Simulation summary

A Hf atom (bonded to 6 O at 1.96 to 2.30 Å; 1.9 Å from the defect's centre; 2.2 Å into the amorphous HfO2 from the interface) at an O vacancy (charge +2; 1.1 Å into the amorphous HfO2 from the interface) in a stack of a-HfO2-coated WS2 monolayer was studied in PBEsol ΔSCF on HSE06+D3(BJ) geometries (remark: atoms' shifts narrowly missed their lab check; one small model of the interface; atoms move off their sites; the defect has rebonded away from its first site; the frozen core made Hf's shifts 21% too large in test molecules), where its EB(Hf 4f, with defect) − EB(Hf 4f, same atom without defect) equals 0.87 eV, its Hf 4f binding-energy shift excluding final-state screening, vs. the same atom with no defect equals 0.89 eV and its final-state (screening) contribution to the Hf 4f binding energy shift relative to the same atom in the defect-free structure equals -0.02 eV.
Within PBEsol ΔSCF on HSE06 geometries, a Hf atom (bonded to 6 O at 2.02 to 2.64 Å and 1 Si at 2.69 Å; 1.9 Å from the defect's centre; 1.1 Å into the monoclinic HfO2 from the interface) at an O vacancy (charge -1; spin moment 1 μB; 0.6 Å into the amorphous SiO2 from the interface) in a stack of monoclinic HfO2(001) slab supported on non-crystalline SiO2 (remark: atoms' shifts narrowly missed their lab check; one small model of the interface; the mean of any spin-split line; the frozen core made Hf's shifts 21% too large in test molecules) is found to have a Hf 4f CLS vs. the average BE in the defect-free m-HfO2 interior of -1.22 eV.